Simulation summary

Crystal & Case & Method & Remark & Result \\
\hline
reaction of Br$_{2}$ with Se(GeH$_{3}$)(GeH$_{2}$OH) in water to give SeBr(GeH$_{3}$) and GeH$_{2}$Br(OH) & undissociated molecules at 1 mol/L in pure water, no explicit solvent & PBE0-D3(BJ)/SMD//B3LYP-D4 & checked against only a few measurements & change in Gibbs energy on reaction at 25 °C -98.6 kJ mol⁻¹ \\
amorphous indium gallium zinc oxide with an atomic ratio of In:Ga:Zn = 3:1:2 & O atom (neighbours Ga at 1.85 Å (which has 4 O), Zn at 2.00 Å (3 O), In at 2.05 Å (5 O), Zn at 2.42 Å (6 O); 2.78 Å from the defect) at an O vacancy (charge 0; the missing O was bonded to 1 In and 2 Zn; nearest metals Zn at 1.7 Å, Zn at 1.8 Å, In at 1.8 Å, In at 3.2 Å and Ga at 3.5 Å), 1 eV broadening, energy scale calibrated to ZnO's measured peak & r2SCAN with a full core hole & such values missed their lab check; a learned potential made the glass & location of the 5th of 5 maxima in the O K-edge absorption cross-section 545.2 eV \\